Relaxed structures from a DFT study of interstitial Na at the threading screw (c-type) dislocation in GaN (P63mc)

They can include metastable forms and reference structures, such as a clean host or a free molecule. Learned potentials proposed many of the starting structures, and made any amorphous part.

The defect in the dipole's cell (Ga336N336Na, charge -1), relaxed in r2SCAN:
673
Lattice="17.5781 -19.2567 2.5678 20.6375 19.2567 -2.5087 0 0 10.3674" pbc="T T T"
N 15.409 13.275 -1.407
N 16.976 10.526 -1.346
N 23.316 10.564 -1.304
N 24.902 13.327 -1.292
N 20.144 10.551 -1.246
N 18.561 13.308 -1.195
N 21.732 13.322 -1.164
N 20.144 16.08 -0.953
N 23.309 16.09 -0.992
Ga 13.749 8.702 -0.922
Ga 26.522 8.725 -0.885
Ga 15.355 11.444 -0.808
Ga 15.339 5.954 -0.661
Ga 24.917 5.986 -0.673
Ga 16.942 8.702 -0.687
Ga 23.327 8.729 -0.667
Ga 24.927 11.475 -0.731
Ga 20.134 8.718 -0.599
Ga 18.539 11.459 -0.624
Ga 21.732 11.471 -0.599
Ga 16.944 14.21 -0.583
Ga 18.535 5.966 -0.511
Ga 21.726 5.978 -0.512
Ga 20.135 14.212 -0.466
Ga 23.327 14.22 -0.511
Ga 23.312 3.236 -0.352
N 4.263 3.242 -0.252
Ga 16.94 3.219 -0.329
Ga 20.127 3.229 -0.281
Ga 18.544 16.958 -0.253
Ga 21.721 16.964 -0.228
Ga 12.19 0.467 0.019
Ga 15.367 0.472 -0.01
Ga 18.537 0.474 0.001
Ga 21.686 0.481 0.007
Ga 24.802 0.483 -0.01
N 32.938 3.333 0.015
N 7.501 3.232 0.056
N 9.264 0.391 0.231
Ga 2.65 2.288 0.232
Ga 23.356 -2.275 0.364
Ga 5.837 2.286 0.352
Ga 34.506 2.258 0.402
N 28.265 -3.173 0.477
Ga 13.816 -2.279 0.48
N 9.054 5.95 0.499
N 31.253 5.997 0.494
Ga 26.541 -2.299 0.595
N 29.644 3.299 0.624
N 10.618 8.701 0.69
N 29.657 8.745 0.74
Ga 24.96 -5.042 0.773
N 8.948 -3.146 0.776
Na 29.817 0.969 0.804
N 10.739 3.217 0.806
N 7.433 -5.926 0.92
Ga 12.239 -5.02 0.909
Ga 10.631 -2.24 0.937
Ga 9.053 2.387 0.871
Ga 7.398 5.033 0.871
Ga 32.962 5.162 0.872
N 28.031 6.007 0.929
Ga 31.417 2.889 0.968
N 12.218 5.947 0.968
N 13.79 8.698 1.033
Ga 10.649 -7.768 1.144
Ga 26.565 -7.787 1.072
N 31.469 -3.229 1.12
Ga 8.986 7.78 1.145
N 26.476 8.749 1.071
N 15.396 11.431 1.145
Ga 28.155 -4.998 1.171
N 24.897 11.504 1.224
N 5.822 -3.166 1.315
N 26.356 3.298 1.337
Ga 29.663 5.093 1.325
N 15.363 5.925 1.295
N 24.861 6.002 1.281
N 16.961 8.687 1.266
N 23.298 8.741 1.287
N 18.553 11.466 1.33
Ga 29.739 -7.788 1.438
Ga 9.063 -4.983 1.364
N 13.789 3.142 1.436
Ga 10.582 5.027 1.388
N 18.538 5.939 1.443
N 21.707 5.962 1.442
N 20.13 8.713 1.354
N 21.722 11.488 1.354
N 16.981 14.226 1.371
N 23.313 14.255 1.444
Ga 7.478 -7.771 1.5
N 34.559 -3.175 1.512
N 27.674 0.514 1.538
Ga 12.162 7.791 1.531
N 20.143 14.24 1.488
Ga 29.906 -2.232 1.615
N 16.95 3.173 1.627
N 23.261 3.208 1.604
Ga 28.106 7.831 1.552
Ga 13.753 10.542 1.637
Ga 31.358 -5.061 1.666
N 7.17 -0.374 1.661
N 20.116 3.19 1.674
Ga 26.519 10.577 1.719
N 18.56 17 1.702
N 21.724 17.004 1.728
Ga 5.879 -5.032 1.785
N 1.073 -0.411 1.849
N 4.187 -0.392 1.804
N 33.137 -0.341 1.817
Ga 26.481 5.122 1.833
Ga 15.342 7.788 1.834
Ga 15.374 13.251 1.83
Ga 7.402 -2.253 1.888
N 36.177 -0.41 1.907
N 15.391 0.4 1.945
N 24.796 0.422 1.94
Ga 13.745 5.033 1.865
Ga 24.911 7.839 1.853
Ga 16.951 10.527 1.886
Ga 23.327 10.572 1.928
Ga 24.929 13.322 1.937
N 12.239 0.295 1.974
N 18.545 0.425 1.956
N 21.688 0.433 1.962
Ga 27.764 2.253 1.998
Ga 18.538 7.795 1.994
Ga 21.728 7.815 2
Ga 20.136 10.553 1.985
Ga 18.543 13.292 2.033
Ga 32.943 -2.247 2.123
Ga 12.221 2.224 2.052
Ga 16.939 5.048 2.094
Ga 23.312 5.075 2.083
Ga 21.733 13.307 2.067
Ga 4.259 -2.281 2.187
N 30.321 -0.506 2.176
N 2.642 2.354 2.188
Ga 20.129 5.058 2.16
Ga 23.328 16.058 2.236
N 15.435 -16.016 2.317
N 18.635 -16.017 2.252
N 16.996 -2.333 2.274
N 20.175 -2.327 2.253
N 23.357 -2.335 2.323
Ga 8.808 0.346 2.306
Ga 15.365 2.293 2.315
Ga 24.839 2.316 2.268
N 5.817 2.38 2.301
Ga 20.132 16.044 2.275
N 13.825 -2.357 2.432
Ga 18.538 2.305 2.393
Ga 21.705 2.311 2.389
N 34.499 2.374 2.364
N 17.028 -13.277 2.506
N 20.226 -13.281 2.51
N 18.601 -5.069 2.48
N 21.79 -5.074 2.525
N 18.618 -10.543 2.606
N 17.015 -7.802 2.629
N 20.208 -7.809 2.613
N 15.411 -5.075 2.583
N 26.569 -2.361 2.561
Ga 2.632 0.463 2.59
Ga 5.731 0.475 2.584
N 23.431 -13.291 2.689
N 13.859 -13.224 2.653
N 15.428 -10.524 2.685
N 21.817 -10.55 2.681
N 23.403 -7.814 2.749
N 24.979 -5.075 2.726
Ga 16.977 -0.45 2.697
Ga 20.13 -0.447 2.698
Ga 23.27 -0.446 2.718
Ga 26.449 -0.425 2.671
Ga 34.632 0.46 2.689
Ga 37.723 0.458 2.668
Ga 17.044 -16.974 2.805
N 13.815 -7.806 2.797
Ga 13.831 -0.455 2.751
Ga 31.692 0.555 2.758
N 8.969 2.271 2.827
N 31.323 2.481 2.779
N 7.427 5.06 2.824
N 32.888 5.123 2.824
N 25.014 -10.561 2.911
N 12.212 -10.52 2.916
N 12.228 -5.086 2.86
N 10.675 -2.419 2.897
N 26.588 -7.823 3.026
Ga 18.595 -3.201 2.973
Ga 21.768 -3.201 3.004
Ga 4.218 3.215 2.976
Ga 15.452 -14.217 3.134
Ga 18.626 -14.218 3.062
Ga 21.803 -14.22 3.146
N 10.61 -7.764 3.101
N 28.164 -5.109 3.122
Ga 15.431 -3.206 3.065
Ga 10.714 -0.533 3.107
N 9.031 7.766 3.103
Ga 17.03 -11.461 3.241
Ga 20.208 -11.464 3.24
Ga 17.022 -5.953 3.203
Ga 20.195 -5.955 3.178
Ga 24.949 -3.184 3.162
Ga 15.439 -8.699 3.345
Ga 18.614 -8.708 3.256
Ga 21.791 -8.711 3.32
Ga 23.37 -5.954 3.304
N 9.009 -4.987 3.324
Ga 7.385 3.182 3.27
Ga 32.986 3.262 3.327
N 10.628 4.972 3.35
N 29.635 5.047 3.283
Ga 23.385 -11.471 3.4
Ga 13.858 -11.419 3.396
N 29.782 -7.802 3.394
Ga 13.85 -5.966 3.385
Ga 12.297 -3.237 3.364
Ga 24.966 -8.722 3.532
N 7.433 -7.748 3.458
N 29.838 -2.628 3.528
N 12.204 7.754 3.489
N 28.068 7.803 3.509
Ga 12.242 -8.69 3.575
Ga 26.53 -5.975 3.59
N 31.428 -5.114 3.615
N 13.79 10.529 3.593
Ga 10.657 -11.438 3.691
Ga 10.653 -5.928 3.728
N 5.847 -4.977 3.743
Ga 28.113 -3.276 3.683
Ga 8.982 5.929 3.724
Ga 31.295 5.956 3.714
N 26.488 10.569 3.675
N 7.432 -2.169 3.848
N 13.793 4.988 3.823
N 26.453 5.062 3.789
N 15.375 7.766 3.79
N 24.891 7.815 3.808
N 16.969 10.533 3.839
N 15.386 13.295 3.781
Ga 9.063 -8.685 3.906
Ga 28.147 -8.712 3.86
N 27.948 2.278 3.876
Ga 29.633 3.209 3.898
N 18.551 7.781 3.947
Ga 10.573 8.703 3.917
N 20.142 10.553 3.938
N 23.313 10.568 3.881
N 24.899 13.33 3.893
Ga 29.74 -5.957 4.013
Ga 9.08 -3.163 3.981
Ga 29.808 -0.702 3.967
N 12.238 2.178 3.997
Ga 10.565 3.142 3.999
N 16.96 5.015 4.049
N 23.296 5.046 4.038
N 21.722 7.799 3.954
Ga 29.703 8.724 3.97
N 18.556 13.309 3.986
N 21.727 13.326 4.021
Ga 7.478 -5.927 4.149
N 32.981 -2.252 4.075
N 4.262 -2.231 4.143
N 20.131 5.031 4.114
N 24.851 2.29 4.221
Ga 12.153 5.937 4.196
Ga 28.105 5.974 4.173
N 20.128 16.084 4.231
N 23.302 16.093 4.192
N 15.372 2.25 4.269
N 18.542 2.268 4.348
N 21.706 2.277 4.344
Ga 13.748 8.705 4.261
Ga 26.52 8.731 4.302
Ga 31.385 -3.318 4.369
Ga 15.346 11.454 4.376
Ga 5.9 -3.175 4.541
N 2.666 0.505 4.542
N 5.86 0.538 4.516
Ga 15.339 5.955 4.523
Ga 24.91 5.996 4.515
Ga 16.939 8.706 4.496
Ga 23.324 8.733 4.52
Ga 24.925 11.478 4.454
N 34.557 0.5 4.641
N 37.71 0.5 4.622
Ga 26.469 3.264 4.6
Ga 20.132 8.72 4.585
Ga 18.537 11.46 4.56
Ga 21.73 11.473 4.586
Ga 16.939 14.206 4.597
Ga 34.519 -3.221 4.721
N 13.765 -0.507 4.707
N 16.957 -0.489 4.651
N 20.128 -0.484 4.651
N 23.275 -0.488 4.669
N 26.378 -0.492 4.651
N 31.39 0.492 4.717
Ga 13.736 3.205 4.659
Ga 18.534 5.967 4.673
Ga 21.724 5.981 4.672
Ga 20.129 14.214 4.719
Ga 23.324 14.222 4.674
N 17.044 -16.908 4.762
Ga 28.038 0.429 4.846
Ga 23.304 3.244 4.84
N 18.58 -3.227 4.928
Ga 7.512 -0.403 4.902
N 4.263 3.243 4.932
Ga 16.941 3.218 4.856
Ga 20.127 3.228 4.905
Ga 18.521 16.953 4.936
N 18.622 -14.167 5.016
N 15.38 -3.23 5.021
N 21.775 -3.23 4.96
Ga 4.272 -0.45 5.041
Ga 21.711 16.964 4.957
N 15.43 -14.158 5.089
N 21.811 -14.165 5.1
N 20.197 -5.966 5.131
N 24.973 -3.238 5.122
Ga 1.081 -0.462 5.085
Ga 32.945 -0.495 5.092
N 10.463 -0.404 5.086
Ga 24.861 0.502 5.136
N 17.015 -11.43 5.194
N 20.212 -11.436 5.193
N 18.607 -8.699 5.209
N 16.997 -5.961 5.156
Ga 36.125 -0.476 5.15
Ga 12.192 0.468 5.203
Ga 15.371 0.472 5.175
Ga 18.547 0.474 5.186
Ga 21.712 0.482 5.193
N 7.502 3.232 5.24
N 13.82 -11.413 5.349
N 15.407 -8.69 5.298
N 21.807 -8.708 5.273
N 13.791 -5.957 5.34
N 23.398 -5.975 5.259
N 12.16 -3.204 5.327
N 32.876 3.249 5.251
N 23.411 -11.451 5.354
N 9.264 0.391 5.417
Ga 2.651 2.289 5.417
Ga 15.467 -16.038 5.542
Ga 18.63 -16.042 5.482
N 12.2 -8.691 5.531
N 25.006 -8.727 5.488
Ga 16.994 -2.28 5.504
Ga 20.176 -2.279 5.483
Ga 5.838 2.287 5.536
N 10.613 -11.449 5.647
N 26.596 -5.977 5.551
N 28.198 -3.213 5.649
Ga 23.356 -2.27 5.553
Ga 34.509 2.263 5.592
Ga 17.036 -13.288 5.738
Ga 20.208 -13.291 5.741
N 10.588 -5.931 5.687
Ga 18.603 -5.031 5.711
Ga 13.816 -2.279 5.664
N 9.054 5.949 5.683
N 31.245 5.97 5.668
Ga 18.616 -10.536 5.838
N 28.194 -8.73 5.818
Ga 20.202 -7.785 5.845
Ga 15.42 -5.033 5.814
Ga 21.785 -5.032 5.756
Ga 26.531 -2.268 5.752
Ga 31.304 2.216 5.839
N 29.624 3.196 5.846
Ga 13.872 -13.263 5.904
Ga 23.383 -13.301 5.917
Ga 15.44 -10.527 5.921
Ga 21.796 -10.542 5.912
N 9.021 -8.694 5.862
Ga 17.021 -7.781 5.862
N 10.619 8.7 5.873
N 29.66 8.731 5.926
Ga 13.833 -7.783 6.029
Ga 23.384 -7.79 5.979
N 29.785 -5.956 5.974
Ga 24.962 -5.028 5.955
N 8.947 -3.144 5.96
N 10.739 3.216 5.99
Ga 24.978 -10.556 6.141
Ga 12.243 -10.533 6.146
N 7.431 -5.923 6.105
Ga 12.239 -5.018 6.093
Ga 10.631 -2.24 6.122
Ga 9.053 2.387 6.055
Ga 7.398 5.033 6.055
Ga 32.895 5.041 6.059
N 28.073 5.957 6.126
N 12.22 5.946 6.152
N 13.792 8.696 6.216
Ga 10.649 -7.765 6.329
Ga 26.559 -7.791 6.256
N 31.394 -3.176 6.301
Ga 8.987 7.78 6.329
N 26.489 8.729 6.257
N 15.394 11.434 6.327
Ga 28.129 -5.019 6.358
N 16.963 8.686 6.45
N 24.903 11.495 6.408
Ga 9.062 -4.982 6.548
N 5.819 -3.164 6.5
N 26.482 3.169 6.542
Ga 29.725 5.004 6.506
N 15.367 5.923 6.479
N 24.899 5.956 6.469
N 20.138 8.706 6.538
N 23.313 8.722 6.473
N 18.559 11.459 6.513
N 21.729 11.48 6.539
Ga 29.737 -7.784 6.618
Ga 29.703 -2.251 6.647
N 13.792 3.141 6.62
Ga 10.583 5.027 6.572
N 18.545 5.935 6.627
N 21.724 5.949 6.627
N 16.993 14.21 6.551
N 23.316 14.252 6.628
Ga 7.477 -7.768 6.685
N 34.54 -3.181 6.677
Ga 12.163 7.79 6.715
Ga 28.117 7.795 6.734
N 20.147 14.237 6.672
N 7.167 -0.373 6.846
N 28.21 0.332 6.823
N 16.959 3.17 6.812
N 23.316 3.183 6.797
Ga 13.756 10.538 6.822
Ga 31.326 -5.034 6.852
N 20.136 3.183 6.859
Ga 26.524 10.563 6.902
N 18.563 16.995 6.889
N 21.727 17.003 6.911
Ga 5.878 -5.03 6.969
N 1.045 -0.409 7.037
N 4.177 -0.391 6.989
N 32.946 -0.403 7.033
Ga 28.124 2.263 7.022
Ga 13.747 5.032 7.049
Ga 26.527 5.047 7.01
Ga 15.344 7.786 7.018
Ga 24.929 7.809 7.035
Ga 15.374 13.257 7.008
Ga 7.399 -2.253 7.073
N 36.102 -0.412 7.104
N 15.398 0.399 7.129
N 18.565 0.422 7.14
N 21.741 0.426 7.146
N 24.928 0.407 7.096
Ga 16.952 10.527 7.069
Ga 23.334 10.56 7.111
Ga 24.932 13.317 7.12
N 29.492 -0.327 7.177
N 12.243 0.294 7.158
Ga 12.224 2.224 7.236
Ga 18.542 7.792 7.178
Ga 21.736 7.804 7.185
Ga 20.142 10.546 7.169
Ga 18.549 13.282 7.218
Ga 21.737 13.303 7.25
Ga 32.918 -2.313 7.32
Ga 16.943 5.046 7.278
Ga 20.138 5.053 7.344
Ga 23.332 5.057 7.269
N 18.636 -16.015 7.436
Ga 4.254 -2.28 7.372
N 20.188 -2.327 7.437
N 2.636 2.352 7.371
Ga 23.33 16.056 7.419
N 15.437 -16.012 7.498
N 17.002 -2.334 7.458
N 23.387 -2.334 7.511
Ga 8.806 0.346 7.491
Ga 15.371 2.292 7.499
Ga 24.925 2.297 7.463
N 34.48 2.348 7.545
N 5.814 2.38 7.485
Ga 20.137 16.043 7.459
N 13.828 -2.358 7.615
Ga 18.55 2.303 7.578
Ga 21.735 2.307 7.574
N 17.021 -13.278 7.692
N 20.224 -13.281 7.694
N 18.603 -5.069 7.664
N 21.796 -5.069 7.709
N 26.616 -2.402 7.722
N 18.615 -10.543 7.791
N 17.011 -7.806 7.814
N 20.208 -7.808 7.797
N 15.412 -5.077 7.767
Ga 2.615 0.462 7.773
Ga 5.725 0.475 7.768
Ga 31.371 0.455 7.817
N 13.818 -13.269 7.855
N 23.431 -13.29 7.873
N 15.416 -10.539 7.873
N 21.817 -10.549 7.865
N 23.405 -7.812 7.932
N 24.989 -5.072 7.909
Ga 13.836 -0.456 7.935
Ga 16.989 -0.45 7.88
Ga 26.509 -0.491 7.851
Ga 20.158 -0.446 7.879
Ga 23.338 -0.442 7.9
Ga 34.507 0.436 7.867
Ga 37.677 0.454 7.851
N 31.274 2.372 7.854
Ga 17.045 -16.971 7.99
N 13.812 -7.81 7.981
N 12.228 -5.088 8.044
N 8.968 2.271 8.01
N 7.426 5.06 8.007
N 32.866 5.089 8.01
N 25.014 -10.559 8.096
N 12.206 -10.531 8.1
N 10.676 -2.42 8.081
Ga 18.622 -14.217 8.247
N 26.592 -7.819 8.211
Ga 15.434 -3.207 8.249
Ga 18.602 -3.199 8.157
Ga 21.785 -3.194 8.189
Ga 4.213 3.213 8.159
Ga 15.44 -14.219 8.321
Ga 21.802 -14.219 8.331
N 10.609 -7.769 8.286
N 28.18 -5.112 8.316
Ga 10.715 -0.534 8.289
N 9.032 7.766 8.287
Ga 17.026 -11.463 8.425
Ga 20.207 -11.464 8.424
Ga 18.613 -8.708 8.44
Ga 17.022 -5.955 8.387
Ga 20.199 -5.952 8.362
Ga 24.981 -3.183 8.36
Ga 32.892 3.191 8.405
Ga 15.433 -8.709 8.529
Ga 21.792 -8.71 8.504
Ga 23.376 -5.952 8.486
N 9.01 -4.99 8.508
Ga 12.298 -3.238 8.548
Ga 7.383 3.181 8.453
N 10.627 4.972 8.533
N 29.652 5.023 8.463
Ga 13.84 -11.452 8.579
Ga 23.385 -11.469 8.584
N 7.435 -7.755 8.642
N 29.785 -7.809 8.575
Ga 13.85 -5.97 8.569
N 29.886 -2.571 8.584
Ga 24.968 -8.719 8.717
N 12.204 7.753 8.673
N 28.072 7.793 8.69
Ga 12.24 -8.7 8.758
Ga 26.538 -5.972 8.782
N 31.419 -5.1 8.799
N 13.793 10.525 8.778
Ga 10.655 -11.467 8.872
Ga 10.654 -5.932 8.912
N 5.849 -4.981 8.927
Ga 28.169 -3.284 8.876
Ga 8.981 5.928 8.908
Ga 31.294 5.946 8.894
N 26.491 10.564 8.857
Ga 28.149 -8.714 9.044
N 7.433 -2.171 9.031
N 27.985 2.242 8.983
N 13.792 4.988 9.006
N 26.459 5.04 8.961
N 15.376 7.764 8.974
N 24.895 7.806 8.988
Ga 9.064 -8.696 9.089
Ga 29.699 3.163 9.051
N 18.554 7.779 9.13
N 21.724 7.796 9.137
Ga 10.573 8.703 9.101
Ga 29.703 8.719 9.149
Ga 29.75 -5.973 9.204
Ga 9.081 -3.165 9.164
Ga 29.595 -0.786 9.172
N 12.237 2.178 9.181
Ga 10.563 3.142 9.182
N 16.96 5.015 9.232
N 23.299 5.039 9.221
Ga 7.479 -5.932 9.332
N 33.019 -2.312 9.256
N 4.264 -2.233 9.327
N 20.131 5.03 9.296
Ga 28.111 5.958 9.334
N 24.863 2.265 9.414
Ga 12.152 5.937 9.38
Ga 31.385 -3.294 9.549
N 15.371 2.25 9.452
N 18.54 2.268 9.531
N 21.704 2.276 9.526
Ga 5.901 -3.177 9.724
N 31.244 0.118 9.656
N 2.662 0.504 9.724
N 5.859 0.537 9.699
Ga 26.513 3.237 9.75
N 26.184 -0.632 9.772
N 16.95 -0.491 9.833
N 20.111 -0.487 9.829
N 23.229 -0.495 9.843
N 34.51 0.5 9.807
N 37.696 0.498 9.801
Ga 13.735 3.205 9.843
N 17.029 -16.913 9.945
Ga 34.536 -3.244 9.921
N 13.763 -0.508 9.89
Ga 27.756 0.368 10.04
N 18.577 -3.229 10.111
N 21.772 -3.235 10.143
Ga 7.511 -0.403 10.084
N 18.617 -14.172 10.2
N 15.379 -3.231 10.204
Ga 4.269 -0.45 10.223
Ga 32.884 -0.513 10.229
N 15.424 -14.174 10.275
N 21.809 -14.167 10.283
N 16.995 -5.964 10.339
N 20.195 -5.969 10.315
N 24.973 -3.263 10.319
Ga 1.073 -0.461 10.263
Ga 36.097 -0.47 10.321
N 10.463 -0.405 10.268
N 17.012 -11.436 10.378
N 20.21 -11.438 10.376
N 18.605 -8.702 10.393
N 23.395 -5.983 10.442
N 23.411 -11.452 10.538
N 13.814 -11.427 10.531
N 15.405 -8.695 10.481
N 21.805 -8.712 10.457
N 13.79 -5.959 10.524
N 12.16 -3.205 10.51
Ga 15.443 -16.057 10.727
Ga 18.62 -16.048 10.664
N 12.2 -8.695 10.714
N 25.009 -8.725 10.672
N 26.609 -5.969 10.739
Ga 16.992 -2.281 10.687
Ga 20.174 -2.28 10.665
N 10.614 -11.457 10.83
Ga 17.029 -13.296 10.92
Ga 20.204 -13.294 10.924
N 10.589 -5.933 10.871
Ga 18.601 -5.033 10.894
Ga 21.784 -5.035 10.938
Ga 18.613 -10.54 11.021
N 9.022 -8.698 11.045
N 28.197 -8.731 11.002
Ga 17.019 -7.784 11.044
Ga 20.201 -7.788 11.028
Ga 15.419 -5.034 10.997
Ga 13.853 -13.287 11.063
Ga 23.382 -13.302 11.1
Ga 15.434 -10.535 11.1
Ga 21.794 -10.545 11.095
Ga 13.833 -7.785 11.211
Ga 23.382 -7.795 11.163
N 29.799 -5.962 11.162
Ga 24.979 -10.555 11.324
Ga 12.243 -10.538 11.326
